DFT results

Task: estimate the PBEsol on HSE06 geometries result for a C dangling bond (backed by three Si) with added Cl (charge 0; 0.1 Å into the 4H-SiC from the interface at the C face (000-1) of 4H-SiC; nearest its centre are C at 0.9 Å, Cl at 0.9 Å and Si at 2.2 Å) in a stack of SiO₂ on the {0001} faces of 4H-SiC (remark: atoms' shifts narrowly missed their lab check; one small model of the interface).
Answer: initial-state C 1s BE with the defect minus that without it, for one atom 0.9 Å from the defect center 1.28 eV, initial-state Si 2p BE with the defect minus that without it, for one atom 2.2 Å from the defect center 0.09 eV, mean initial-state Si 2p core-electron binding energy shift (ΔCEBE) induced by the defect on 2 atoms lying 2.3 Å from its centre 0.08 eV, mean initial-state O 1s core-electron binding energy shift (ΔCEBE) induced by the defect on 2 atoms lying 3.1 Å from its centre -0.18 eV, average initial-state C 1s BE shift due to the defect for the 2 atoms in the lower-valued of 2 groups 3.1 Å from its center 0.10 eV and defect-induced ΔEB(C 1s) (initial state, one atom 3.1 Å from the defect center, higher of 2 distinct values there) 0.17 eV

Q: What does PBEsol on HSE06 geometries give for an O vacancy (charge 0; 2.1 Å into the amorphous Al2O3 from the interface at the C face (000-1) of 4H-SiC; nearest its centre are Al at 1.5 Å, Al at 1.7 Å and O at 2.0 Å) in a stack of Al2O3 on 4H-SiC(0001) (remark: atoms' shifts narrowly missed their lab check; one small model of the interface)?
A: The initial-state C 1s BE with the defect minus that without it, for one atom 3.1 Å from the defect center is 0.06 eV, the initial-state Al 2p BE with the defect minus that without it, for one atom 3.2 Å from the defect center is 0.09 eV, the initial-state O 1s BE with the defect minus that without it, for one atom 3.3 Å from the defect center is -0.02 eV, the defect-induced O 1s core-level binding energy shift (initial-state approximation, single atom at 3.5 Å from the defect centre, lower-valued of 2 groups there) is -0.05 eV and the defect-induced ΔEB(O 1s) (initial state, one atom 3.5 Å from the defect center, higher of 2 distinct values there) is 0.01 eV.